With HSE06 ΔSCF on r2SCAN geometries, we obtain for the O atom (of those within 4 Å) whose 1s level changes most at an O vacancy holding two H (charge 0) in amorphous 4:1:1 indium-gallium-zinc oxide (remark: not checked against measurements; a learned potential made the glass; some sites include a lasting rearrangement of the glass) an average O 1s binding energy shift of 4 sites with respect to the O average in the defect-free film of 0.19 eV, a minimum ΔE_B(O 1s) over 4 sites, referenced to the mean for O in the defect-free film of -0.21 eV, an O 1s core-level binding energy shift relative to the O average in the defect-free film (maximum over 4 sites) of 0.78 eV and a 1σ width of the O 1s core-level shift (CLS) distribution for 4 sites of 0.43 eV.